Computed values

| Compound | Symmetry | Case | Theory | Remark | Result |
|---|---|---|---|---|---|
| I atom transfer from adsorbed SiI2CH3 to the Si-terminated (112) surface of tetragonal MoSi2, leaving SiICH3* | - | - | rev-vdW-DF2 | - | Si-I bond length in the transition state (breaking bond) 2.90 Å; TS imaginary mode frequency with a frozen slab (absolute value) 15 cm⁻¹; net charge on the adsorbate at the saddle point (Bader partitioning) -0.26 e; ZPE correction to the forward barrier -0.02 eV |
| ZrO2 | P42/nmc | interstitial Mo | HSE06 | a lower state may be missing; less sure for a partly filled d or f shell; a charge may not be stable; the host's gap may be too narrow; this method missed its lab check | (+4/+3) defect level above the top of the valence band 2.57 eV; (+4/+3) defect level below the bottom of the conduction band 3.17 eV; (+3/+2) defect level above the top of the valence band 2.71 eV; (+3/+2) defect level below the bottom of the conduction band 3.03 eV |
| bare Mo(110) surface | - | MoCl5 adsorbed on a full inhibitor layer of pyridine (bound by pyridine → C5H4N* + ½ H2; 4.6 per nm²), 1.54 nm² cell, gas at 10 Pa | transition-state theory on r2SCAN+rVV10 | not checked against measurements; each molecule is taken to wait as the bound ion; the adsorbed precursor is ionized, so this holds only at about one per cell; with estimated vibrations | log₁₀ of the equilibrium fractional surface coverage of the undissociated molecule at 400 °C, reactions excluded 0.0 |
| (113) twin boundary of C54 TiSi2 with an interstitial H atom | - | one solute atom per 0.72 nm², with a the shortest axis and c the longest | r²SCAN | not checked against measurements; the fracture surfaces are metastable | Rice-Wang change in cleavage work per impurity atom (negative when embrittling), impurity at its minimum-energy site on either cleaved surface -0.75 eV; change in work of separation per unit area (solute at its most stable site on either fracture surface) -0.17 J m⁻²; segregation energy at the free surface for the solute in its preferred site on either fracture surface, zero at an interstitial site in bulk TiSi2 (negative = segregates) -1.36 eV |
| a-InGaZnO4 model prepared by cooling at 3 K/ps | - | Ga atom (bonded to 6 O at 1.88 to 2.26 Å), defect-free, quenched sample 8 | HSE06 on r2SCAN geometries | such values missed their lab check; a learned potential made the glass | nuclear quadrupole coupling constant C_Q of ⁷¹Ga -12.1 MHz |
| the aqueous cleavage of the Ge-H bond of Ge(SiH3)2F-H (a cluster model of SiGe) by OH⁻ | - | 3 further explicit waters, etchant at 1 mol/L, associative path | LC-ωPBE-D3(BJ)/SMD//B3LYP-D4 | this method missed its lab check; in ωB97M-V/SMD it lies below a neighboring minimum, so is no barrier from that side | Gibbs activation energy ΔG‡ of TS1 measured from the separate reactants (2 H transfers with formation of the Ge-O bond, 25 °C) 32.7 kJ mol⁻¹ |
| amorphous In-Ga-Zn oxide (In:Ga:Zn = 5:1:6) | - | In atom (bonded to 5 O and 1 H; to 6 O without the defect; 1.89 Å from the defect) at an O vacancy holding two H (charge +2; as one H on metal and a hydroxyl; the missing O was bonded to 1 In and 3 Zn; nearest metals Zn at 1.8 Å, In at 2.0 Å, Zn at 2.4 Å, Zn at 2.4 Å and In at 3.6 Å) | HSE06 on r2SCAN geometries | such values missed their lab check, which had only other elements; a learned potential made the glass; includes a lasting rearrangement of the glass | ¹¹⁵In quadrupolar coupling constant C_Q 106 MHz |
| amorphous SiOₓ with x = 1.75 (modelled as Si40O70) | - | one Ar atom, at one cell's bottleneck, in a ring of 8 Si and 7 O atoms, centred 2.54 Å from the nearest atom of the undisturbed glass, closest contact Ar to O 2.77 Å, at the transition state | r2SCAN+rVV10 | the glass is a bond-switching model | net atomic charge on Ar (Bader) 0.00 e; largest shift in position of a host atom 0.29 Å; host strain energy 0.19 eV |